We ran PBEsol on a (001) film of FeCo2 (about 8 Å thick ({0001} on the underlying hexagonal axes)) and found that its magnetic moment is 1.94 μB per atom.
We ran LDA on the Cu2Sb-type AlGeMn (1 0 0) surface (space group P4/nmm, No. 129) (3.8 Å film) and found that its magnetic moment is 0.92 μB per atom.
We ran WC on the cubic MnZn (1 1 0) surface (space group Pm3̄m, No. 221) (12.7 Å film) (remark: not the ground state) and found that its magnetic moment is 1.56 μB per atom.
We ran PBEsol on the (11-20) surface of MgCuZnO3 (space group P3m1) (9.6 Å film) and found that its magnetic moment is 0.13 μB per atom.
When a (110) slab of FeO₄Sb (about 7 Å thick (on the ordered crystal's own axes), with Se for the outermost O) is calculated with HSE06 (remark: doubtful), the magnetic moment is 0.61 μB per atom.
When the cubic NiO (0 0 1) surface (space group Fm3̄m, No. 225) (8.4 Å film) is calculated with PBE (remark: not the ground state), the magnetic moment is 0.88 μB per atom.
We ran PBEsol on the cubic B₁₂Gd (0 0 1) surface (space group Fm3̄m, No. 225) (7.5 Å film) and found that its magnetic moment is 0.53 μB per atom.
We ran PBEsol on monoclinic O₄TaTi (space group P2₁/c, No. 14) and found that its magnetic moment is 0.15 μB per atom.
We ran LDA on the hexagonal CSTl₂V (112̄0) surface (space group P6̄m2, No. 187) (3.4 Å film) (remark: doubtful) and found that its magnetic moment is 0.20 μB per atom.
We ran PBE on the (100) surface of FeCoB2 (space group Pmn21) (4.5 Å film) and found that its magnetic moment is 0.38 μB per atom.
We ran PBEsol on the rhombohedral Al₃Co (112̄0) surface (space group R3̄m, No. 166) (8.4 Å film) and found that its magnetic moment is 0.18 μB per atom.
When a nanosheet of Cl₆FeSc is calculated with PBE, the magnetic moment is 0.62 μB per atom.
We ran rev-vdW-DF2 on orthorhombic CrNbSe₄ (space group Pmn2₁, No. 31) and found that its magnetic moment is 0.40 μB per atom.
When a (110) slab of HfO₄V (about 7 Å thick ({100} on the underlying tetragonal axes), with S for the outermost O) is calculated with r2SCAN, the magnetic moment is 0.17 μB per atom.
We ran PBE on a (1 1 0) slab of ferrite (Fe) (4.0 Å film) and found that its magnetic moment is 2.66 μB per atom.
When orthorhombic AgCoIr (space group Imm2, No. 44) is calculated with PBE, the magnetic moment is 0.71 μB per atom.
When the fcc Co (1 1 1) surface (12.2 Å film) is calculated with PBE, the magnetic moment is 1.67 μB per atom.
We ran LDA on the (100) surface of FeCoNi (space group I4mm) (5.0 Å film) and found that its magnetic moment is 1.72 μB per atom.
We ran r2SCAN+rVV10 on a nanosheet of alpha-Cl₃Ti (space group R3̄, No. 148) (1 layer) and found that its magnetic moment is 0.25 μB per atom.
We ran r2SCAN on cubic Br₂Cl₆Li₆V (space group Fm3̄m, No. 225) and found that its magnetic moment is 0.20 μB per atom.
We ran PBE on the hexagonal GaRu₃ (0001) surface (space group P6₃/mmc, No. 194) (8.7 Å film) and found that its magnetic moment is 0.13 μB per atom.
We ran r2SCAN on NiAs-type CrTe (space group P6₃/mmc, No. 194) and found that its magnetic moment is 1.95 μB per atom. In the lab, CrTe (P63/mmc) shows a saturation moment per atom of 1.15 μB (NiAs type).
When tetragonal Fe₂GeZn (space group P4/mmm, No. 123) is calculated with PBE, the magnetic moment is 0.37 μB per atom.
When monoclinic AsFeGaMn (space group P2₁, No. 4) is calculated with LDA, the magnetic moment is 0.78 μB per atom.
We ran LDA on D03 Fe₃Ni and found that its magnetic moment is 2.06 μB per atom.
We ran r2SCAN+D3(BJ)-ATM on the orthorhombic AlLi₂O₄V (1 0 0) surface (space group Pmmn, No. 59) (6.1 Å film) and found that its magnetic moment is 0.25 μB per atom.
We ran r2SCAN on rhombohedral BiFeO₃ (remark: not the ground state) and found that its magnetic moment is 1.00 μB per atom. In experiments on BiFeO3 (perovskite), the saturation moment per atom is 0.01 μB (in a saturating field, 5 K, weak ferromagnetism of canted antiferromagnet, epitaxial film, SQUID magnetometry).
When the tetragonal As₂CoLi₂Mn (0 0 1) surface (space group P4̄m2, No. 115) (6.2 Å film) is calculated with LDA (remark: doubtful), the magnetic moment is 0.18 μB per atom.
When the trigonal CoCuNi (112̄0) surface (space group P3m1, No. 156) (4.9 Å film) is calculated with PBEsol, the magnetic moment is 0.81 μB per atom.
We ran PBE on the (110) surface of TiCrN2 (space group P4/mmm) (8.3 Å film) and found that its magnetic moment is 0.68 μB per atom.
When a (100) slab of TaW (about 8 Å thick, with V for the outermost Ta) is calculated with PBEsol, the magnetic moment is 0.31 μB per atom.
We ran PBEsol on a (110) slab of FeRh (about 8 Å thick, with Ti for the outermost Fe) and found that its magnetic moment is 0.88 μB per atom.